Computed values

Q: What does rev-vdW-DF2//r2SCAN+rVV10 give for the reaction MoCl5 → MoCl4* + Cl* at a full inhibitor layer of acetylacetone (enol) (bound by Hacac → C5H7O2* + ½ H2; 3.3 per nm²) on bare (110) face of molybdenum (1.54 nm² supercell) (remark: not checked against measurements; the top may be a constrained point on the way into the layer)?
A: The apparent activation energy relative to the separated reactants is -0.35 eV.